Simulation summary

crystal	space group	case	theory	remark	D(E) averaged from about 0.2 eV below to about 0.2 eV above E_F [states/eV per atom]
MgZr	-	(001) film, about 10 Å thick ({100} on the underlying cubic axes), with Ag for the outermost Mg	hybrid DFT (HSE06)	doubtful	0.525
GeHfRu2(110) slab	Fm-3m	6.6-Å-thick slab	DFT (r2SCAN)	doubtful	0.674
MgRhScZn(110) slab	F-43m	4.5-Å-thick slab	hybrid DFT (HSE06)	-	0.734
Pt7Sn3(100) slab	C2/m	15.2-Å-thick slab	DFT-PBEsol	-	0.328